Calculations on Y2Co2CSn2 in C2/m with PBEsol yield an average volume per atom of 18.0 Å^3/atom. Calculations on SrPbCl6 in R-3m, rhombohedral with rVV10 yield an average volume per atom of 33.9 Å^3/atom. With PBEsol, we obtain for CoNb2Si2 in C2/m, monoclinic an average volume per atom of 13.9 Å^3/atom. Calculations on ZrRh4Ga3 in R-3m, rhombohedral (biaxial ε_∥ = +2%, (0001) plane) with r2SCAN yield an average volume per atom of 14.9 Å^3/atom. Calculations on ZnAl2B6 in P6/mmm, hexagonal (P6/mmm-type order, 42% pairs of dissimilar atoms) with HSE06 (remark: doubtful: it includes the strain energy of another functional's geometry) yield a ΔE_f of 0.03 eV/atom. With rev-vdW-DF2, we obtain for InSiS3 in P-31m, trigonal (uniaxial [1-100] strain of +3%, laterally clamped) a ΔE vs. the undeformed cell of 6.443 meV/atom and a longitudinal stress in uniaxial tension (+) or compression (−) of 3.088 GPa. Calculations on Zr4NbGa3 in I4/mmm, tetragonal with PBEsol yield a calculated energy band gap of 0.00 eV. Calculations on Ba3RuO5 in Immm with vdW-DF-C09 (remark: doubtful: it includes the strain energy of another functional's geometry) yield a ΔE_f of -2.60 eV/atom.